DFT results

PBEsol gives Sc substituting for Cu at the Σ5 (310)[001] symmetric tilt grain boundary in fcc Cu (one Sc atom per 0.20 nm² of boundary, pulled along its normal at 0 K with the lateral lattice held, 40-site bicrystal 3.6 Å across at its narrowest with boundaries 12 Å apart) (remark: not checked against measurements; too small to tell from the scatter between runs) a change in ideal tensile strength (ITS) with respect to the undoped grain boundary of 4.6 %.